[r2SCAN] SSeTi, two-dimensional structure: lowest optical phonon frequency at Γ (imaginary shown as negative) = 123.6 cm⁻¹
[WC] potassium sodium selenide K5NaSe3 [P-62m, hexagonal]: calculated bandgap energy = 1.16 eV
[PBEsol] Ge5Si10Sn [P1, triclinic], uniaxial [010] strain of -1.2% (remark: doubtful: the gap is so narrow that the bands may be inverted): m_e* = 0.33 m_0
[SCAN] L12 MnNi3 [Pm-3m, cubic]: calculated bandgap energy = 0.00 eV [observed: band gap 0 eV (ordered fcc, metallic, no gap)]
[PBE] hafnium titanium nitride Hf2Ti3N5 [R-3m, rhombohedral], under biaxial strain of -1% in the (0001) plane: cell parameter a = 3.068 Å, unit-cell edge length c = 38.02 Å, density ρ = 9.169 g cm⁻³, average nearest-neighbor distance = 2.169 Å, shortest Ti nearest-neighbour distance = 2.141 Å, distance from titanium to the furthest atom in its first coordination sphere = 2.158 Å
[PET-OMAD-S (machine-learned potential)] tin lead germanide SnPbGe2 [Pmm2, orthorhombic] (remark: without LO-TO splitting): maximum zone-center phonon frequency (no LO-TO splitting) = 225 cm⁻¹
[r2SCAN+rVV10] potassium tantalum niobium oxide K2TaNbO6 [Fm-3m, cubic]: calculated bandgap energy = 2.25 eV [observed: KTa0.5Nb0.5O3 (alloy): band gap 3.6 eV]
[PBEsol] GeO8Si2Zr [C2/m, monoclinic], under biaxial strain of +1.6% in the (001) plane (remark: doubtful): m_e* = 0.90 m_0
[PET-OMat-S (machine-learned potential)] Mn-Fe-Pt-Ni compound MnFePtNi [Pmmm, orthorhombic]: heat of formation = -0.17 eV per atom
[LDA] lanthanum gold cobalt antimonide La2AuCoSb4 [P-4m2, tetragonal], under biaxial strain of -0.75% in the (001) plane: cell parameter a = 4.308 Å, unit-cell edge length c = 10.29 Å, density ρ = 8.872 g cm⁻³, average nearest-neighbor distance = 2.902 Å, shortest Sb nearest-neighbour distance = 2.679 Å, distance from antimony to the furthest atom in its first coordination sphere = 3.343 Å
[PBE] cobalt nickel silicide CoNiSi4 [P4/mmm, tetragonal], uniaxial [001] strain of +1%: D(E) averaged from about 0.2 eV below to about 0.2 eV above E_F = 0.204 states/eV per atom, strain energy per atom = 0.295 meV/atom, axial stress under uniaxial loading (tensile positive) = 1.089 GPa
[PBE] bct Sn [I4/mmm]: elastic stiffness constant C13 = 42.86 GPa, elastic stiffness constant C33 = 64.57 GPa, elastic stiffness constant C44 = 10.27 GPa, Hill-averaged Poisson ratio = 0.401, polycrystalline longitudinal sound velocity = 2.906 km s⁻¹, aggregate shear-wave velocity V_S = 1.182 km s⁻¹ [observed: Sn (I41/amd): Poisson's ratio 0.33 (293 K, annealed), longitudinal speed of sound 3300 m/s (293 K), transverse speed of sound 1.67 km/s (298 K)]
[PBEsol] Ge3Pt4Si [Pm, monoclinic], under biaxial strain of +0.5% in the (010) plane: cell volume per atom = 15.9 Å3/atom
[PBE] Mn-Fe-Ni compound MnFe2Ni [P4mm, tetragonal]: cell volume per atom = 10.8 Å3/atom
[r2SCAN] Rb6Ir3CoO12 [R-3]: net spin moment = 0.00 μB per atom
[PBE] zirconium tungsten nitride ZrW5N6 [P-31m, trigonal]: density ρ = 14.42 g cm⁻³, average nearest-neighbor distance = 2.196 Å, cell parameter a = 4.999 Å, unit-cell edge length c = 5.822 Å, average distance from the Zr site to its 6 nearest neighbors = 2.258 Å